Formula  Space group  Case  Functional  Calculated bandgap energy [eV]
NiAl  -  (110) film, about 10 Å thick, with Sn for the outermost Al  RPBE  0.00
(110) YScN<sub>2</sub> surface  P4/mmm, no. 123  7.1 Å film  PBE  0.18